Calculated properties

1. MgScAl6 (P4/mmm, #123), biaxially strained by +1% in the (001) plane, cell otherwise fixed: DFT-r2SCAN theoretical band gap 0.00 eV
2. LiNbRuSi (F-43m, #216): DFT-r2SCAN elastic constant C44 129.8 GPa, Poisson's ratio (Hill average) 0.285, longitudinal speed of sound in a polycrystal 6.752 km/s, transverse speed of sound in a polycrystal 3.699 km/s, elastic Debye temperature 513.8 K